{"formula": "clean (110) facet of W", "case": "SiH2I2 adsorbed on a full inhibitor layer of butanethiol (bound by BuSH → C4H9S* + ½ H2; 6.1 per nm²), less one molecule per cell,, in-plane cell area 1.48 nm²", "xc": "r²SCAN+rVV10", "remark": "the reference layer relaxed to a lower form", "minimum Si(molecule)–H(inhibitor) distance [angstrom]": 2.83, "h(Si) of the precursor above the uppermost heavy atom of the unperturbed layer [angstrom]": 1.0, "net Bader charge of the adsorbed molecule [e]": 0.03}